Computed values

| Compound | Functional | Remark | Result |
|---|---|---|---|
| film of Ta2Ni(110) on cubic GeTe(111) | r2SCAN+rVV10 | this method failed a lab check: work of separation | ideal work of separation (W_sep) 3.28 J m-2 |
| film of PdTe2(0001) on Mo2N(001) | r2SCAN+rVV10 | - | ideal work of separation (W_sep) 1.95 J m-2; shortest interfacial contact distance 2.77 Å; work function of the film minus that of the substrate 1.11 eV |
| Fm-3m Au(110) on R-3c GaF3(10-14) | r2SCAN+rVV10 | this method failed a lab check: work of separation | ideal work of separation (W_sep) 0.62 J m-2 |
| Sb(0001) on HfGeO4(112) (scheelite structure) | r2SCAN+rVV10 | this method failed a lab check: a work of adhesion's change between two substrates | separation work 0.60 J m-2; work of adhesion (limited to the metal's work of cohesion) 0.60 J m-2; Young–Dupré contact angle 7 deg |